Compound  Symmetry  System  Theory  Remark  Result
ordered In0.5Ga0.5Sb  #156  -1% uniaxial strain parallel to [1-100]  PBE  -  E(ε) − E(0) 0.633 meV atom⁻¹; σ (uniaxial, tension positive) -0.581 GPa
SnZnCu2S4  #121  -1.6% uniaxial strain parallel to [001]  r2SCAN  -  E(ε) − E(0) 0.896 meV atom⁻¹; σ (uniaxial, tension positive) -0.864 GPa
ZrBeSi  P63/mmc  +0.75% biaxial strain in the (10-10) plane  revTPSS  -  E(ε) − E(0) 1.502 meV atom⁻¹; average of the two in-plane principal stresses (tension taken as positive) 2.356 GPa
ordered Al0.75Ga0.25As  #215  -1.5% (111) biaxial strain  MACE-MPA-0 (machine-learned potential)  -  E(ε) − E(0) 5.416 meV atom⁻¹; average of the two in-plane principal stresses (tension taken as positive) -2.503 GPa
TiZnMnO4  #74  -1.5% uniaxial strain parallel to [001]  rigid-ion Morse (force field)  -  E(ε) − E(0) 1.085 meV atom⁻¹; σ (uniaxial, tension positive) -2.021 GPa
Cu3Co3NbTa  #187  -1.2% (11-20) biaxial strain  MACE-MPA-0 (machine-learned potential)  -  E(ε) − E(0) 3.684 meV atom⁻¹; average of the two in-plane principal stresses (tension taken as positive) -3.900 GPa
ordered VSnS3.5Se0.5  #156  ε = +2% along [11-20], all other strain components zero  PET-OMat-S+D3(BJ) (machine-learned potential)  -  E(ε) − E(0) 2.802 meV atom⁻¹; σ (uniaxial, tension positive) 2.139 GPa
GdPd3  Pm-3m  +1.6% biaxial strain in the (110) plane, other dimensions held  MACE-MPA-0 (machine-learned potential)  -  E(ε) − E(0) 7.741 meV atom⁻¹; average of the two in-plane principal stresses (tension taken as positive) 4.143 GPa
ordered W0.5Mo0.5S2  -  ultrathin sheet, strained -1% along both in-plane axes  PBE  -  E(ε) − E(0) 3.529 meV atom⁻¹; average in-plane stress σ_2D (+ tensile, − compressive) -1.780 N/m
ordered Hf0.25Ti0.75N  #12  -3% (100) biaxial strain  PET-OMAD-S (machine-learned potential)  -  E(ε) − E(0) 23.89 meV atom⁻¹; average of the two in-plane principal stresses (tension taken as positive) -13.25 GPa
MoW2N3  #187  ε = -3% along [1-100], all other strain components zero  MACE-MPA-0 (machine-learned potential)  -  E(ε) − E(0) 23.03 meV atom⁻¹; σ (uniaxial, tension positive) -26.50 GPa
Co2Cu3  R-3m  -3% biaxial strain in the (0001) plane  EAM (force field)  -  E(ε) − E(0) 22.66 meV atom⁻¹; average of the two in-plane principal stresses (tension taken as positive) -11.48 GPa
Ti5SiN8  I-4  -1% uniaxial strain along [100]  PBE  -  E(ε) − E(0) 0.262 meV atom⁻¹; σ (uniaxial, tension positive) -0.691 GPa
A15 AuNb3  -  -3% uniaxial strain parallel to [111]  r2SCAN  -  E(ε) − E(0) 6.158 meV atom⁻¹; σ (uniaxial, tension positive) -3.987 GPa
NaCl-type ScSb  -  +1% uniaxial strain parallel to [001]  SevenNet-0 (machine-learned potential)  -  E(ε) − E(0) 0.650 meV atom⁻¹; σ (uniaxial, tension positive) 0.796 GPa
L12 Au3Pt  -  -1% uniaxial strain parallel to [111]  PBEsol  -  E(ε) − E(0) 0.681 meV atom⁻¹; σ (uniaxial, tension positive) -1.193 GPa
ordered Sn0.375Si0.125Ge0.5  #156  (11-20) plane strained biaxially by -1.5%, remaining dimensions unchanged  GFN1-xTB (tight binding)  -  E(ε) − E(0) 4.943 meV atom⁻¹; average of the two in-plane principal stresses (tension taken as positive) -2.069 GPa
ordered W0.5Mo0.5S1.5Se0.5  #156  (0001) plane strained biaxially by +1%, remaining dimensions unchanged  MACE-MPA-0+D3(BJ) (machine-learned potential)  -  E(ε) − E(0) 3.411 meV atom⁻¹; average of the two in-plane principal stresses (tension taken as positive) 2.890 GPa
K4CdP2  R-3m  -0.8% uniaxial strain along [11-20]  PBEsol  -  E(ε) − E(0) 0.183 meV atom⁻¹; σ (uniaxial, tension positive) -0.208 GPa
rutile (TiO2)  -  +0.75% uniaxial strain parallel to [001]  GFN1-xTB (tight binding)  -  E(ε) − E(0) 0.409 meV atom⁻¹; σ (uniaxial, tension positive) 1.850 GPa
BiSb5Se9  -  ultrathin sheet, uniaxial strain ε_yy = +1.6%, y in-plane and ⊥ shortest lattice vector  PET-OMAD-S (machine-learned potential)  -  E(ε) − E(0) 1.005 meV atom⁻¹; uniaxial membrane stress (negative in compression) 0.700 N/m
ordered Cd0.5Hg0.5S0.25Te0.75  #6  +2.4% (100) biaxial strain  PW91  -  E(ε) − E(0) 4.137 meV atom⁻¹; average of the two in-plane principal stresses (tension taken as positive) 0.800 GPa
Mg2SiO4  Fd-3m  -3% biaxial strain in the (001) plane, other dimensions held  rigid-ion Morse (force field)  -  E(ε) − E(0) 25.66 meV atom⁻¹; average of the two in-plane principal stresses (tension taken as positive) -15.40 GPa
Co4N  #221  ε = +2.4% along [111], all other strain components zero  PBEsol  doubtful  E(ε) − E(0) 6.229 meV atom⁻¹